{"compound": "orthorhombic Ba₂Ac₂O₄IBr", "space_group": "Amm2, no. 38", "method": "LDA", "remark": "doubtful: it includes the strain energy of another functional's geometry", "mixing energy relative to BaAcO₂I and BaAcO₂Br in the I4mm structure [meV per atom]": 3.739}